First-principles data

compound & space group & system & functional & remark & result \\
\hline
monoclinic ordered Sc0.875Ga0.125N & C2/m, No. 12 & V_Sc^0 (site 4 of 4), 32-atom supercell, referenced to the pure elements & MACE-MPA-0 (machine-learned potential) & - & energy of formation 7.6 eV \\
(0001)-oriented trigonal In2Au2Sn surface & P-3m1, No. 164 & thickness t = 12.8 Å & r2SCAN+SOC & doubtful & D(E) averaged from about 0.2 eV below to about 0.2 eV above EF 0.397 states/eV per atom \\
cubic K2LiAlH6 & Fm-3m, No. 225 & Na_Li, 1 out of 4 & mBJ & - & theoretical max. energy gap near EF 4.883 eV; theoretical energy of the lowest unoccupied state relative to the highest occupied state 4.883 eV \\
UCuAs2 & P4/nmm & Ag substituting for Cu, 1 in 8 & MACE-MPA-0 (machine-learned potential) & - & energy of substitution 0.4 eV \\
tetragonal Nb2Ni9Cu & P4/mmm, No. 123 & W_Nb, 1 out of 8 & r2SCAN+rVV10+SOC & - & D(E) averaged from about 0.4 eV below to about 0.4 eV above EF 0.622 states/eV per atom \\
tetragonal SrMnP & P4/nmm, No. 129 & V_Sr^0, 24-atom host supercell & r2SCAN & - & D(E) averaged from about 0.4 eV below to about 0.4 eV above EF 0.523 states/eV per atom; spin polarization around the Fermi energy -25.58 %; net spin magnetic moment per cell 14.9 μ_B; highest spin moment of any atom 2.037 μ_B \\
rhombohedral Na2LiRhCl6 & R3, No. 146 & V_Na^0 (site 1 of 2), 30-atom supercell, referenced to the pure elements & PBEsol & - & energy of formation 3.8 eV \\
orthorhombic TaNb2WS8 & Pmm2, No. 25 & Sb_S (next to 1 Nb and 2 Ta), 1 out of 16 & r2SCAN+SOC & doubtful: it includes the strain energy of another functional's geometry & energy of substitution 2.5 eV \\
(001)-oriented orthorhombic CsI2Br surface & Pnma, No. 62 & thickness t = 14.5 Å & HSE06 & - & theoretical energy band gap 3.1 eV \\
tetragonal RbVN2 & I-42d, No. 122 & - & optB86b-vdW & - & cell volume per atom 17 Å3/atom \\
(010)-oriented monoclinic ordered Cd0.5Zn0.5Se0.5Te0.5 surface & Cc, No. 9 & thickness t = 4.3 Å & r2SCAN & - & surface formation energy 0.3 J/m² \\
orthorhombic TaW3S4Se4 & Imm2, No. 44 & V_W^0 (next to 4 S and 2 Se), 24-atom host supercell & HSE06+D3(BJ) & - & D(E) averaged from about 0.4 eV below to about 0.4 eV above EF 0.156 states/eV per atom \\